DFT results

We ran HSE06 (relaxed in HSE06) on substitutional F on the O site in amorphous Ga-Zn-O (Ga:Zn = 5:1) (at an O site with original Ga–O bond lengths of 1.87, 1.93 and 1.95 Å) (remark: a learned potential made the glass; not checked against measurements; one site in one model; includes a lasting rearrangement of the glass) and found that its Fermi level, counted upwards from the conduction band minimum, at which the ion takes two electrons and parts into a neutral O vacancy and a distant ion (charge +1) is 0.13 eV.

When F on O's site in amorphous In-Ga-Zn oxide (In:Ga:Zn = 10:1:1) (at an O site originally bonded to Ga at 1.87 Å, In at 2.19 Å, In at 2.31 Å) is calculated with HISS (remark: a learned potential made the glass; not checked against measurements; one site in one model), the Fermi level, counted upwards from the conduction band minimum, at which the ion takes two electrons and parts into a neutral O vacancy and a distant ion (charge +1) is 0.98 eV.

We ran HSE06 (relaxed in HSE06) on substitutional F on the O site in amorphous In-Ga-O (In:Ga = 2:1) (O site, originally CN = 3 with r(O–Ga) = 1.92, 1.94 Å and r(O–In) = 2.06 Å) (remark: a learned potential made the glass; not checked against measurements; one site in one model; includes a lasting rearrangement of the glass; the glass itself moved as HSE06 relaxed it) and found that its Fermi level, counted upwards from the conduction band minimum, at which the ion takes two electrons and parts into a neutral O vacancy and a distant ion (charge +1) is 0.76 eV.

We ran HSE06 on Cl occupying the oxygen site in amorphous 1:1:4 In-Ga-Zn oxide (site: O, original bond lengths: O–Zn 1.97 and 1.97 Å, O–In 2.08 and 2.48 Å) (remark: a learned potential made the glass; not checked against measurements; one site in one model; includes a lasting rearrangement of the glass) and found that its Fermi level, counted upwards from the conduction band minimum, at which the ion takes two electrons and parts into a neutral O vacancy and a distant ion (charge +1) is 0.34 eV.

When substitutional Cl on the O site in amorphous Ga-Zn-O (Ga:Zn = 1:5) (averaged over sites) is calculated with r²SCAN (remark: a learned potential made the glass; not checked against measurements), the Fermi level, counted upwards from the conduction band minimum, at which the ion takes two electrons and parts into a neutral O vacancy and a distant ion (charge +1) is 0.41 eV.

We ran HISS on F occupying the oxygen site in amorphous 2:1:3 In-Ga-Zn oxide (site: O, original bond lengths: O–Zn 1.98 and 2.08 Å, O–In 2.17 and 2.22 Å) (remark: a learned potential made the glass; not checked against measurements; one site in one model) and found that its Fermi level, counted upwards from the conduction band minimum, at which the ion takes two electrons and parts into a neutral O vacancy and a distant ion (charge +1) is 0.74 eV.